Calculated properties

TiN (titanium mononitride) (space group Fm-3m), step B, running along a close-packed row and exposing a triangular microfacet, on the nitrogen-terminated (111) surface, one-layer step without reconstruction, taken from a (332) vicinal with 13.8 Å terraces, most stable PBEsol edge at the centre of the chemical potential window, lowest coordination at N (CN 3), 0.67 fewer N per period along the step than bulk and terraces account for
functional: RPBE on rescaled PBEsol geometries
remark: the same calculation in r2SCAN+rVV10 missed its lab check; a single point with large forces left, so relaxing it would change the energy; the unreconstructed terrace may be unstable against steps
step formation energy per period (chemical potentials midway between the pure elements' limits): -571 meV
step formation energy per length (chemical potentials midway between the pure elements' limits): -188.7 meV/Å
step formation energy per period (Ti-rich, at pure Ti's chemical potential): -1594 meV
step formation energy per period (N-rich, at pure N's chemical potential): 452 meV